DFT results

Formula  Space group  System  Method  Result
C15 NbCo2  Fd-3m, No. 227  Cd_Nb center, site fraction 1/8  PBEsol+DMFT  maximum long-time d-shell magnetic moment in the paramagnetic phase 0.379 Bohr magnetons; max. instantaneous d moment 1.768 Bohr magnetons
NbW2Mo3  Cmmm, No. 65  -  PBEsol+DMFT  maximum long-time d-shell magnetic moment in the paramagnetic phase 0.034 Bohr magnetons; max. instantaneous d moment 1.744 Bohr magnetons
Zr5MnSb2  I4/mcm, No. 140  -  PBEsol+DMFT  maximum long-time d-shell magnetic moment in the paramagnetic phase 1.233 Bohr magnetons; max. instantaneous d moment 2.362 Bohr magnetons; quasiparticle mass enhancement factor m*/m_b 1.468
inverse Heusler Fe2CoAl (110)  -  film 8.0 angstroms in thickness  PBEsol+DMFT  maximum long-time d-shell magnetic moment in the paramagnetic phase 2.354 Bohr magnetons; max. instantaneous d moment 2.641 Bohr magnetons
Hf3TiVN5  R3m, No. 160  neutral antisite vanadium on the titanium sublattice, 40-atom supercell  PBEsol+DMFT  maximum long-time d-shell magnetic moment in the paramagnetic phase 1.868 Bohr magnetons; max. instantaneous d moment 2.376 Bohr magnetons
Ni3Ge (100)  I4/mmm, No. 139  film 3.6 angstroms in thickness  PBEsol+DMFT  maximum long-time d-shell magnetic moment in the paramagnetic phase 0.447 Bohr magnetons; max. instantaneous d moment 1.013 Bohr magnetons; quasiparticle mass enhancement factor m*/m_b 2.112
Ti4CrAlN2  P-6m2  (11-20) surface, 4.4 Å film  PBEsol+DMFT  maximum long-time d-shell magnetic moment in the paramagnetic phase 2.688 Bohr magnetons; max. instantaneous d moment 3.285 Bohr magnetons
NaBa3Ru2O9  P-3m1  -  PBEsol+DMFT  maximum long-time d-shell magnetic moment in the paramagnetic phase 1.440 Bohr magnetons; max. instantaneous d moment 2.128 Bohr magnetons
SrPdNiSb2  P4/nmm, No. 129  -  PBEsol+DMFT  maximum long-time d-shell magnetic moment in the paramagnetic phase 0.099 Bohr magnetons; max. instantaneous d moment 0.965 Bohr magnetons; quasiparticle mass enhancement factor m*/m_b 1.266
Pd3S2  R32, No. 155  -  PBEsol+DMFT  maximum long-time d-shell magnetic moment in the paramagnetic phase 0.035 Bohr magnetons; max. instantaneous d moment 0.860 Bohr magnetons; quasiparticle mass enhancement factor m*/m_b 1.096
cubic perovskite BaFeO3  -  -  PBEsol+DMFT  maximum long-time d-shell magnetic moment in the paramagnetic phase 3.810 Bohr magnetons; max. instantaneous d moment 3.965 Bohr magnetons
Ti4C3O  Cmmm, No. 65  B_C center (site 2 of 2), site fraction 1/12  PBEsol+DMFT  maximum long-time d-shell magnetic moment in the paramagnetic phase 0.062 Bohr magnetons; max. instantaneous d moment 1.505 Bohr magnetons